Q: What does DFT-r2SCAN give for a (110)-oriented surface of Ru₂CoNi (Pmmm, No. 47) (4.2 Å slab)?
A: The near-Fermi-level density of states (DOS, window half-width ≈ 0.2 eV) is 1.189 states/eV per atom, the spin polarization around the Fermi energy is -0.53 % and the maximum spin magnetic moment on a single atom is 1.879 Bohr magnetons.